Computed values

HSE06 on r2SCAN geometries gives an O atom (bonded to 4 In; 3.11 Å from the defect) at two interstitial H from a split H2 (charge 0; as one H on metal and a hydroxyl; the metals nearest to either H are In at 1.7 Å, In at 2.7 Å, In at 2.8 Å, In at 2.9 Å and In at 3.2 Å) in In2O3 in the amorphous state (remark: such values missed their lab check; a learned potential made the glass; includes a lasting rearrangement of the glass) a NQCC C_Q for ¹⁷O of 2.89 MHz. HSE06-D3(BJ)//r2SCAN+rVV10 predicts that the etch step *Zr + *OH + HF(g) + H2O(g) → *Zr-F + H2O(g) + H2O(g) (HF turning OH into H2O, with H2O as the proton's relay) on hydroxylated monoclinic ZrO2(001), with 7.5 bridging OH per nm² (1.07 nm² cell) (remark: not checked against measurements; a better way to the gas may need less; the barrier may be largely the molecule's release from another site) has an overall activation energy (maximum energy rise from any state to any later state, desorption included) of 1.49 eV. transition-state theory on RPBE with PBEsol's prefactor predicts that a single Pt adatom at a B step (with a triangular microfacet) of Hf(0001) (remark: the same calculation in r2SCAN+rVV10 missed its lab check on barriers; the program warned about an electronic state) has a hopping rate per path for step descent at 25 °C of 4.3e-11 s⁻¹, a hopping rate per path for step descent at 100 °C of 1.6e-06 s⁻¹, a hopping rate per path for step descent at 250 °C of 0.25 s⁻¹ and a hopping rate per path for step descent at 400 °C of 200 s⁻¹. r2SCAN+rVV10 gives Si/Ru(0001) (single adatom, 1 ML H in fcc hollows) a shortest adatom–H bond length at the saddle point of the hop with the lowest activation energy of 1.89 Å, a vertical distance above the clean surface's outermost atom at the saddle of the minimum-barrier hop of 0.98 Å, a QTAIM (Bader) charge at the saddle point of the lowest-barrier hop of 0.71 e and a magnitude of the adatom's Hirshfeld magnetic moment (spin only) at the easiest hop's transition state of 0.00 Bohr magnetons.